Computed values

* Ag4SrCS [P-6m2]: SCAN theoretical VBM–CBM gap 0.0 eV
* C2H12Ga2N2 [P21/c], at 2 GPa: PET-OMat-S+D3(BJ) (machine-learned potential) (remark: without LO-TO splitting) highest Γ-point phonon frequency 3310 cm⁻¹
* Ge2Ga2S5 [P-3m1, No. 164], (0001) in-plane biaxial strain of -3.6%: DFT-LDA electronic DOS in a window of about ±0.2 eV centered on the Fermi energy 0.178 states/eV per atom, strain-induced change in total energy 24.48 meV atom⁻¹, ⟨σ∥⟩ (tension positive) -5.861 GPa
* PbBa2S3 [P-3m1, No. 164]: PBEsol+D3(BJ) elastic constant C33 80.91 GPa, elastic constant C44 47.40 GPa, Poisson's ratio νH in the Hill approximation 0.287, vL (polycrystal) 4.186 km/s, polycrystalline shear wave velocity 2.289 km/s, Debye temperature (elastic) 247.5 K
* TiZr4C4 [I4/m, No. 87]: DFT (PBEsol) elastic constant C33 449.9 GPa, elastic constant C44 119.1 GPa, Poisson's ratio νH in the Hill approximation 0.209, vL (polycrystal) 7.766 km/s, polycrystalline shear wave velocity 4.710 km/s, Debye temperature (elastic) 649.1 K
* TaZr4W5 [P4/mmm]: PET-MAD-S 1.6 (machine-learned potential) (remark: without LO-TO splitting) highest Γ-point phonon frequency 193 cm⁻¹
* Ba4SrTe5 [R-3m]: PET-MAD-S 1.6 (machine-learned potential) lowest zone-center optical phonon frequency (negative if imaginary) 35.20 cm⁻¹
* Sc2CS [R-3m, No. 166]: LAK (remark: doubtful: it includes the strain energy of another functional's geometry) formation energy from the elements -1.5 eV/atom
* SnInPd3Ni3 [Pm, No. 6], (010) in-plane biaxial strain of +1%: MACE-MPA-0 (machine-learned potential) strain-induced change in total energy 1.867 meV atom⁻¹, ⟨σ∥⟩ (tension positive) 1.957 GPa
* SnCu2BeSe4 [Ama2, No. 40]: DFT (PBEsol) (remark: doubtful: it relaxed to a cell whose proportions differ from the given one's by over 8%) average volume per atom 21 Å3/atom
* Ir4VSc3 [R-3m, No. 166]: DFT-LDA net magnetic moment μ 0.2 Bohr magnetons per atom
* TmMn2Ge2 [I4/mmm], +3% biaxial strain in the (110) plane, other dimensions held: DFT (PBEsol) (remark: doubtful) electronic DOS in a window of about ±0.2 eV centered on the Fermi energy 2.374 states/eV per atom
* Mg3ZnS4 [P-43m, No. 215]: HSE06 hybrid DFT formation energy from the elements -1.3 eV/atom
* V2ScB6 [P6_3/mmc, No. 194]: OFR2 theoretical VBM–CBM gap 0.0 eV
* KLuTe2 [P63/mmc]: r2SCAN+SOC harmonic mean of the directional hole effective masses 0.341 m₀
* HgAsSb [P3m1, No. 156]: SevenNet-0+D3(BJ) (machine-learned potential) average volume per atom 25 Å3/atom